Simulation summary

* ScGaGeSiO7 (space group No. 1), point defect Sn_Ge, substituted fraction x = 1/4: MACE-MPA-0 (machine-learned potential) substitution energy 0.61 eV
* NbSnS2Se2 (space group No. 156), point defect Sb_S (next to 3 Nb), substituted fraction x = 1/8: PBE+D3(BJ) substitution energy 1.77 eV
* Mg2SnSiN4 (space group No. 82), point defect Cu_Mg (site 1 of 2), substituted fraction x = 1/8: DFT (LDA) (remark: doubtful: it includes the strain energy of another functional's geometry) substitution energy 3.85 eV
* Ge3N4 (space group I-43d), Sn substituting for Ge, 1 in 12: DFT-PBE substitution energy 0.88 eV
* SnReS4 (space group P-6m2), Cl substituting for S (next to 3 Re), 1 in 16: SevenNet-0 (machine-learned potential) (remark: doubtful: it includes the strain energy of another functional's geometry) substitution energy -0.10 eV
* GeSb2S4 (space group R3m), I substituting for S (site 2 of 4), 1 in 16: DFT (LDA) substitution energy 0.44 eV
* IrSn2 (space group No. 225), point defect Cd_Sn, substituted fraction x = 1/16: optB88-vdW (remark: doubtful: it includes the strain energy of another functional's geometry) substitution energy 0.13 eV
* CuIn2Al3O8 (space group No. 1), point defect Hg_In (site 2 of 2), substituted fraction x = 1/4: DFT-r2SCAN (remark: doubtful: it includes the strain energy of another functional's geometry) substitution energy 2.83 eV
* 2H-tungsten(IV) telluride, point defect Sb_Te, substituted fraction x = 1/16: rev-vdW-DF2 substitution energy 1.17 eV
* InGa2Al2Sb5 (space group No. 160), point defect Ge_Sb (next to 1 Al and 3 Ga), substituted fraction x = 1/20: DFT-PBE substitution energy 0.65 eV
* In5GaAlN7 (space group No. 8), point defect Si_N (site 2 of 7), substituted fraction x = 1/21: DFT-PBE substitution energy 3.04 eV
* Si3CO8 (space group No. 5), point defect In_Si (site 2 of 2), substituted fraction x = 1/12: DFT-r2SCAN (remark: doubtful: it includes the strain energy of another functional's geometry) substitution energy 6.70 eV